Simulation summary

Task: estimate the HSE06 on r2SCAN geometries result for an In atom (with a share of the trapped electrons; neighbours O at 2.28, 2.31, 2.48 and 2.55 Å; nearest metal Zn at 3.18 Å; 3.47 Å from the defect) at interstitial H (charge -1; as a hydroxyl; nearest metals Zn at 2.2 Å, Ga at 2.5 Å, Ga at 2.7 Å, In at 2.8 Å and Ga at 3.0 Å) in a-InGaZnO (In:Ga:Zn = 1:3:2) (remark: such values missed their lab check, which had only other elements; a learned potential made the glass; it may ionize in a larger cell; metals trap two of the electrons, and in HSE06 such forms are almost never as stable as charge +1; includes a lasting rearrangement of the glass).
Answer: C_Q (e²qQ/h) of ¹¹⁵In -237 MHz and electric-field-gradient (EFG) asymmetry η 0.80

Task: estimate the r2SCAN result for the N_O defect in a-In-Ga-Zn-O with a cation ratio of In:Ga:Zn = 4:1:1 (fourfold-coordinated O site, originally 2.00 Å from Ga, 2.07 Å from Zn, 2.27 and 2.30 Å from two In, Fermi level at the bottom of the conduction band, ½N₂ and ½O₂ as references) (remark: a learned potential made the glass; not checked against measurements, and a related check on crystals missed; one site in one model).
Answer: energy of formation for charge state +1 4.82 eV and energy of formation for charge state -1 4.70 eV